At the ωB97M-V/SMD//B3LYP-D4 level, TS3 (aqueous Si–Ge cleavage by HF2⁻, SiH2(GeH3)-GeH3 cluster model of SiGe) (2 further explicit waters, etchant at 1 mol/L, associative path; at this point: Si-F forms and 2 H transfers) shows an IAO atomic charge at the Si centre of 0.95 e, an IAO charge on the leaving Ge of -0.30 e and a Wiberg bond index of the forming Si–F bond of 0.20.

At the r²SCAN+rVV10 level, one Ar atom on free-standing monolayer 1H-MoS2 with a vacancy of one Mo and three of its S neighbours (cut from the upper face) (at the transition state for passing through) (remark: the defect has reconstructed, with an atom moved to another site) shows a wavenumber of the guest's highest vibration in the harmonic approximation (sheet immobilised) of 240 cm-1 and a 2nd largest harmonic wavenumber from the guest-only partial Hessian (sheet frozen) of 154 cm-1.